{"compound": "zinc aluminate spinel", "space_group": "Fd-3m, #227", "system": "Se at the Zn position, 25% Se-doped", "method": "GW (G0W0@r2SCAN)", "theoretical largest energy gap near the Fermi level [eV]": 4.299, "theoretical energy separation between the highest filled and lowest empty states [eV]": 4.299}
{"compound": "beta-copper tetraborate", "system": "Al at the B position (site 2 of 2), sublattice concentration 1/16", "method": "SOGGA", "theoretical largest energy gap near the Fermi level [eV]": 4.234, "theoretical energy separation between the highest filled and lowest empty states [eV]": 0.289}